Q: What does RPBE-D3//r2SCAN+rVV10 give for SiH4 adsorbed on the bare (111) surface of Si in a (2×2) adatom plus rest-atom reconstruction (non-dissociative adsorption, θ = 0.65 nm⁻²) (remark: the same calculation in r2SCAN+rVV10 missed its lab check)?
A: The E_slab+ads − E_slab − E_ads,free is -0.22 eV.

Task: estimate the rev-vdW-DF2 result for adsorbed Co(CH2CHCH2)(CO)3 on CoAl(110) (mixed Al/Co termination, CH3 precoverage 6.3 nm⁻²) (A = 1.6 nm²) (remark: this method missed its lab check on clean surfaces; the program warned about an electronic state).
Answer: chemisorption or physisorption energy (negative if bound) -0.43 eV

Task: estimate the HSE06-D3//r2SCAN+rVV10 result for aniline adsorbed on bare MgO(100) (non-dissociative adsorption, θ = 0.71 nm⁻²).
Answer: E_slab+ads − E_slab − E_ads,free -1.18 eV

Q: What does rev-vdW-DF2 give for adsorbed NO on bare Mo(110) (non-dissociative adsorption, θ = 0.89 nm⁻²) (remark: the same calculation in r2SCAN+rVV10 missed its lab check)?
A: The E_slab+ads − E_slab − E_ads,free is -3.83 eV.

Task: estimate the r2SCAN+rVV10 result for AlCl3 precursor or reactant on a dried a-SiO2 film surface with strained, exposed Si and 1.4 free OH/nm² (non-dissociative adsorption, θ = 0.69 nm⁻²) (remark: this method missed its lab check; one small patch, and a learned potential made the glass; counts from the monomer, though the vapour can be largely dimers; the surface is metastable, as it has a lower form; at best metastable, as a reacted form is lower in r2SCAN+rVV10).
Answer: E_slab+ads − E_slab − E_ads,free -1.60 eV

Task: estimate the RPA@PBEsol//r2SCAN+rVV10 result for AlMe3 adsorbed on TiN(111), with a full layer of NH in the places of the next N (non-dissociative adsorption, θ = 1.08 nm⁻²) (remark: not checked against measurements; an idealized termination; counts from the monomer, though the vapour can be largely dimers).
Answer: E_slab+ads − E_slab − E_ads,free -0.74 eV

Q: What does vdW-DF2 give for EtOH adsorbed on Ir(111), with a quarter layer of O in fcc hollows (2×2) (non-dissociative adsorption, θ = 0.98 nm⁻²) (remark: not checked against measurements)?
A: The E_slab+ads − E_slab − E_ads,free is -0.71 eV.

Q: What does RPBE-D3//r2SCAN+rVV10 give for hydroxylated bixbyite In2O3(111) (3.4 bridging OH per nm²) with adsorbed InCl3 (non-dissociative adsorption, θ = 0.56 nm⁻²) (remark: not checked against measurements; counts from the monomer, though the vapour can be largely dimers)?
A: The E_slab+ads − E_slab − E_ads,free is -1.98 eV.

Q: What does RPA@PBEsol//r2SCAN+rVV10 give for HfCl4 on amorphous Al2O3 with 7.2 OH/nm² (non-dissociative adsorption, θ = 0.90 nm⁻²) (remark: not checked against measurements; one small patch, and a learned potential made the glass; the surface is metastable, as it has a lower form; a bond of the surface opens)?
A: The E_slab+ads − E_slab − E_ads,free is -2.30 eV.

Q: What does HSE06-D3//r2SCAN+rVV10 give for adsorbed NH2 on the clean p(2×2)-reconstructed Si0.5Ge0.5(100) surface with buckled dimers (non-dissociative adsorption, θ = 0.82 nm⁻²) (remark: the same calculation in r2SCAN+rVV10 missed its lab check; one random arrangement of the alloy)?
A: The E_slab+ads − E_slab − E_ads,free is -3.58 eV.

Task: estimate the HSE06-D3//r2SCAN+rVV10 result for pyridine adsorbed on amorphous HfO2 with 6.7 F per nm² (non-dissociative adsorption, θ = 0.84 nm⁻²) (remark: not checked against measurements; one small patch, and a learned potential made the glass; the surface is metastable, as it has a lower form).
Answer: E_slab+ads − E_slab − E_ads,free -1.79 eV

Q: What does RPBE-D3//r2SCAN+rVV10 give for aniline adsorbed on bare β-Ga2O3(010) (non-dissociative adsorption, θ = 0.73 nm⁻²) (remark: the surface is metastable, as it has a lower form)?
A: The E_slab+ads − E_slab − E_ads,free is -1.80 eV.

Task: estimate the r2SCAN+rVV10//rev-vdW-DF2 result for TiI4 on Si/Ti-terminated Ti5Si3(0001) (remark: the same calculation in rev-vdW-DF2 missed its lab check; run without spin, with rev-vdW-DF2's change with spin added; the program warned about an electronic state; some starts fell apart, so it may be short-lived).
Answer: chemisorption or physisorption energy (negative if bound) -3.75 eV and formation energy with Ti(s), HI(g) and H2(g) as reference states -8.52 eV

Q: What does ωB97M-V//r2SCAN+rVV10 give for adsorbed CO on rutile TiO2(110) after chlorination to 2.6 terminal plus 2.6 bridging Cl per nm² (non-dissociative adsorption, θ = 0.87 nm⁻²) (remark: not checked against measurements; depends on the slab's thickness)?
A: The E_slab+ads − E_slab − E_ads,free is -0.57 eV.

Task: estimate the r2SCAN+rVV10 result for adsorbed CF2 on bare Ni(111) (non-dissociative adsorption, θ = 1.20 nm⁻²) (remark: this method missed its lab check).
Answer: E_slab+ads − E_slab − E_ads,free -2.62 eV

Task: estimate the optB88-vdW//rev-vdW-DF2 result for MoBr3 on Si-terminated Mo3Si(110) (remark: the same calculation in rev-vdW-DF2 missed its lab check).
Answer: chemisorption or physisorption energy (negative if bound) -4.48 eV and formation energy with Mo(s), HBr(g) and H2(g) as reference states -3.91 eV